First-principles data

When Na2TeBr3Cl3 (Cm) is calculated with DFT (r2SCAN), the average Na-site bond length (12 nearest neighbors) is 3.689 Å.